Simulation summary

PBEsol ΔSCF on r2SCAN+rVV10 geometries predicts that a surface Hf atom (bonded to 6 O, and to O of the adsorbate; 1.8 Å below the adsorbate-free surface's top heavy atom) beside intact adsorbed SiMe3(OH) on OH-terminated m-HfO2(-111) (terminal OH: 2.3 nm⁻², bridging OH: 2.3 nm⁻²) (adsorbed at a surface density of 0.76 × 10¹⁴ per cm²) (remark: its lab check passed, but had no case like this; less sure for a transition metal in a compound) has a Hf 4f7/2 chemical shift referenced to the substrate's own Hf 4f7/2 line of 0.18 eV.